[DFT-PBEsol] Zn₂AuTi₃ (space group P4mm) (remark: without LO-TO splitting): highest zone-center phonon = 292 cm-1
[hybrid DFT (HSE06)] ZnAu₂CaSr (space group Imm2), uniaxially strained by +2% along [001], zero transverse strain (remark: without LO-TO splitting): highest zone-center phonon = 148 cm-1
[rVV10] Sn₃Ge₃Se₂Te₄ (space group Cm), at 4.5 gigapascals (remark: without LO-TO splitting): highest zone-center phonon = 168 cm-1
[DFT (r2SCAN)] In4SSe (space group C2/m), +2% biaxial strain in the (001) plane (remark: without LO-TO splitting): highest zone-center phonon = 168 cm-1
[DFT-PBEsol] barium antimonate (BaSb₂O₆) (space group P4/mmm), +2% (001) biaxial strain (remark: without LO-TO splitting): highest zone-center phonon = 844 cm-1
[DFT-PBEsol] divanadium carbide (V₂C) (space group P3̄1m) (remark: without LO-TO splitting): highest zone-center phonon = 739 cm-1
[DFT-PBEsol] PtRuMoNb (space group Pmmm) (remark: without LO-TO splitting): highest zone-center phonon = 234 cm-1
[hybrid DFT (HSE06)] YMg₂Si₂ (space group P4/mmm), +0.8% (001) biaxial strain (remark: without LO-TO splitting): highest zone-center phonon = 482 cm-1
[hybrid DFT (HSE06)] CrNb₆ (space group C2/m) (remark: without LO-TO splitting): highest zone-center phonon = 257 cm-1
[hybrid DFT (HSE06)] CuPdLa₂ (space group P4/mmm) (remark: without LO-TO splitting): highest zone-center phonon = 117 cm-1
[DFT-PBEsol] Ga5NP4 (space group I-4) (remark: without LO-TO splitting): highest zone-center phonon = 536 cm-1
[rVV10] AlHgSBr (space group P3m1), lattice parameters set to HgAlSCl values (remark: without LO-TO splitting): highest zone-center phonon = 493 cm-1